DFT results

monoclinic GaAlO3 in C2/m / DFT-LDA / shortest distance between two atoms 1.819 Å
Pt6STe5(010) surface in #8, 11.7 Å thick / DFT (PBE) / density of states within about 0.2 eV of the Fermi level 0.360 states/eV per atom
ScGaAl2P4 in P4/mmm, neutral Ga-on-Sc antisite, under +3% of biaxial strain in the (001) plane, 32-atom cell / vdW-DF-cx / density of states within about 0.4 eV of the Fermi level 0.313 states/eV per atom
Cd4S3O in Pm-3m / DFT (PBEsol) / formation energy -0.57 eV per atom